Crystal; Symmetry; System; Functional; Remark; Result
free pair of neutral silver and tellurium atoms; -; lowest electronic state found, head-on collision, by centre-of-mass energy; scalar-relativistic Hartree-Fock; not checked against measurements; "distance of closest approach (at 1000 eV) 0.725 Å; distance of closest approach (at 3000 eV) 0.524 Å"
slab model of the monoclinic ZrO₂ (001) surface (P21/c, free-standing, 2 cation layers); -; in-plane lattice relaxed, with areas as cut, bare; r2SCAN+rVV10; "not checked against measurements; the film left that phase as it relaxed, and what it became depends on the search"; spacing between cation layers 1 and 2 (counted from the surface, mean of both faces) 2.416 Å
gaseous C2F3I⁻; -; doublet, anion of: trifluoroiodoethylene; ωB97X-D3(BJ); -; "shortest C-F bond length 1.338 Å; longest C-F bond length 1.363 Å; C-C distance 1.318 Å; C-I bond length 2.680 Å"
P on In's site near the interface of HfO2 on In-terminated InP(001); -; 3.6 Å into the InP from interface 1, the upper cation-terminated (001) face of InP against HfO2, at a site bonded to 4 P; TASK; "one site in one model; shallow levels aren't counted; includes a wider rearrangement of the stack; its depth differs with its charge"; "stable charge with the Fermi level at the VBM of InP 2 e; stable charge with the Fermi level at the CBM of InP 0.00 e"
gas-phase reaction FeCl → Fe + Cl; -; -; ωB97M-V//PBE0-D3(BJ); "unsure, as CCSD(T) disagrees; spin-contaminated; a ground state's spin is unsure"; "bond dissociation enthalpy at 298 K 341.1 kJ/mol; Gibbs energy of reaction at 298 K and 1 bar 312 kJ/mol; Gibbs energy of reaction at 500 K and 1 bar 292 kJ/mol; Gibbs energy of reaction at 700 K and 1 bar 272 kJ/mol"
H₂S on clean anatase TiO₂(001); -; coverage 0.78 per nm², reacted: split into SH (on Ti) and H (on O), 1 S-H bond opened; RPBE-D3//r2SCAN+rVV10; "not checked against measurements; the real surface's reconstruction is left out; other products may be lower"; reactive adsorption energy from the gas (negative if exothermic) -1.41 eV
tantalum disilicide; P6₂22, no. 180; off-center F on Ta's site; LAK + defect scattering theory; not checked against measurements; residual resistivity in the dilute limit (averaged over directions) 76.0 μΩ cm per at.%
surface reaction Mo(C₆H₆)₂(ads) → Mo(C₆H₆)(ads) + C₆H₆(ads) on Mo(110) at an initial C₆H₆ coverage of 1.1 nm⁻²; -; 1.75 nm² cell; harmonic transition-state theory on r2SCAN+rVV10//rev-vdW-DF2; "the same calculation in rev-vdW-DF2 missed its lab check on clean surfaces' barriers; the barrier may be too high, as the path starts above the reactants' lowest state; a lower path, on which other bonds change too, may exist; the path may rise further; only an estimate, as no saddle converged; may be too fast, as any rise to the separated fragments isn't counted"; "log10 of the forward rate constant in s⁻¹ (200 °C) -3.5; log10 of the forward rate constant in s⁻¹ (300 °C) -0.8; log10 of the forward rate constant in s⁻¹ (400 °C) 1.1"
Ir(111) (clean surface); -; Hf atom (bonded to 3 N and 5 C) of intact adsorbed HfCp(NMe2)3, coverage 0.98 per nm²; RPBE ΔSCF on r2SCAN+rVV10 geometries; "not checked against measurements; less sure for a transition metal in a compound"; core-level Hf 4f7/2 binding-energy shift (relative to Hf bonded to 3 N and 5 C in gaseous HfCp(NMe2)3, after adding the adsorbate-free surface's work function) 0.95 eV
gas-phase dissociative ionization e⁻ + Hf(tBu)(OMe)3 → Hf(tBu)(OMe)2⁺ + OCH3 + 2 e⁻; -; -; ωB97M-V//ωB97X-D3(BJ); not checked against measurements; thermochemical threshold energy at 0 K 10.82 eV
MnO(OH)₂ → MnO(OH) + OH (gas phase); -; -; ωB97M-V//ωB97X-D3(BJ); "not checked against measurements; spin-contaminated"; bond dissociation energy at 0 K 3.12 eV
gas-phase dissociative ionization e⁻ + W(tBu)F5 → WF5⁺ + tBu + 2 e⁻; -; -; r2SCAN-D4//ωB97X-D3(BJ); not checked against measurements; thermochemical threshold energy at 0 K 10.54 eV